Relaxed structures from a DFT study of a free-standing (-111) film of 6 cation layers cut from monoclinic (P21/c) HfO2; bare, doped with 2 Gd for Hf and 1 O vacancy per 44 Å² cell

They can include metastable forms, forms that only their symmetry keeps from distorting, and reference structures, such as a clean host or a free molecule. Many lattices were held, and may come from another functional. Learned potentials proposed many of the starting structures, and made any amorphous part.

A film (2 Gd, 22 Hf and 47 O atoms), relaxed in r2SCAN+rVV10:
71
Lattice="6.6928 0 0 3.2212 6.5086 0 0 0 32" pbc="T T F"
O 8.495 4.346 7.016
O 5.535 3.508 7.459
O 0.31 0.175 7.57
Hf 3.554 4.46 7.911
O 3.394 2.359 7.983
O 7.222 6.493 8.143
Hf 5.378 1.567 8.18
Hf 7.139 4.442 8.444
Hf 2.088 0.858 8.471
O 7.329 2.303 8.968
O 5.147 5.388 9.169
O 2.355 4.599 9.503
O 5.141 1.815 10.145
O 2.373 1.12 10.524
O 6.882 4.219 10.746
Hf 7.083 2.052 11.066
O 0.215 0.016 11.252
Hf 5.372 5.584 11.299
Hf 8.825 4.955 11.493
O 4.059 4.044 11.573
Hf 3.867 2.034 11.766
O 7.331 6.365 12.077
O 1.904 2.931 12.271
O 5.778 2.224 12.626
O 5.18 5.917 13.326
O 9.059 5.187 13.693
O 3.64 1.787 13.889
Hf 7.088 6.105 14.211
Hf 2.14 3.184 14.462
O 6.909 4.094 14.466
O 0.82 1.617 14.634
Hf 5.606 2.511 14.652
Hf 3.875 6.119 14.891
O 4.114 3.922 15.231
O 5.365 0.514 15.441
O 5.791 6.379 15.779
O 1.977 3.345 16.473
O 5.847 2.706 16.843
O 3.645 5.858 17.003
Hf 3.879 3.662 17.369
Hf 5.627 0.713 17.648
O 7.501 5.68 17.743
Hf 2.381 0.079 17.793
O 3.747 1.656 17.815
Hf 7.377 3.664 18.027
O 0.836 1.444 18.413
O 5.39 4.605 18.526
O 2.566 4.046 18.844
O 5.55 0.564 19.807
O 2.517 0.357 20.023
O 7.16 3.28 20.121
Hf 0.67 1.263 20.606
O 4.154 3.151 20.816
Gd 5.622 4.711 20.859
Gd 2.296 4.264 21.024
Hf 4.098 1.239 21.16
O 7.406 5.738 21.814
O 3.882 5.818 21.922
O 2.064 2.044 21.974
O 6.051 1.76 22.101
O 3.987 1.21 23.291
O 5.799 4.271 23.319
O 8.783 4.256 23.443
Hf 7.286 5.722 23.793
Hf 3.928 5.289 23.918
Hf 2.336 2.259 24.015
Hf 5.661 2.266 24
O 2.205 0.048 24.536
O 5.862 0.051 24.536
O 3.977 3.281 24.812
O 7.336 2.458 24.984

A film (2 Gd, 22 Hf and 47 O atoms), relaxed in r2SCAN+rVV10:
71
Lattice="6.6928 0 0 3.2212 6.5086 0 0 0 31.8" pbc="T T F"
O 8.495 4.309 6.987
O 5.532 3.475 7.431
O 0.308 0.146 7.545
Hf 3.551 4.432 7.886
O 3.392 2.335 7.978
O 7.213 6.464 8.092
Hf 5.375 1.536 8.154
Hf 2.086 0.827 8.445
Hf 7.137 4.414 8.413
O 7.327 2.273 8.945
O 5.146 5.357 9.143
O 2.346 4.594 9.472
O 5.141 1.761 10.121
O 2.371 1.08 10.5
O 6.881 4.187 10.719
Hf 7.081 2.017 11.041
Hf 5.37 5.547 11.276
O 3.438 6.494 11.254
O 4.05 4.006 11.522
Hf 8.822 4.92 11.469
Hf 3.864 1.999 11.74
O 7.327 6.328 12.062
O 1.902 2.895 12.243
O 5.771 2.218 12.594
O 5.184 5.839 13.312
O 9.056 5.135 13.67
O 3.642 1.743 13.861
Hf 7.086 6.058 14.195
Hf 2.139 3.134 14.442
O 6.911 4.052 14.498
O 0.808 1.564 14.571
Hf 5.603 2.462 14.625
Hf 3.88 6.068 14.87
O 4.11 3.876 15.215
O 5.371 0.458 15.418
O 5.785 6.396 15.757
O 1.994 3.221 16.452
O 5.798 2.622 16.814
O 3.661 5.785 16.999
Hf 3.867 3.577 17.363
Hf 5.659 0.63 17.638
O 7.489 5.618 17.661
Hf 2.37 0.009 17.789
Hf 7.336 3.607 17.994
O 3.814 1.587 18.086
O 0.859 1.483 18.369
O 5.366 4.532 18.514
O 2.524 3.876 18.81
O 5.772 0.246 19.71
O 2.344 0.115 19.932
O 7.036 3.417 20.112
Hf 0.696 1.283 20.578
Gd 4.085 1.35 20.832
O 4.216 3.486 20.921
Gd 2.299 4.512 20.894
Hf 5.643 4.772 20.875
O 7.287 5.772 21.698
O 2.069 2.174 21.798
O 4.018 5.937 21.866
O 6.08 1.769 22
O 5.802 4.317 23.095
O 3.97 1.274 23.217
O 8.8 4.363 23.283
Hf 7.275 5.818 23.692
Hf 2.355 2.381 23.834
Hf 3.946 5.363 23.846
Hf 5.655 2.316 23.858
O 5.868 0.117 24.433
O 2.235 0.049 24.49
O 3.994 3.388 24.682
O 7.354 2.529 24.813
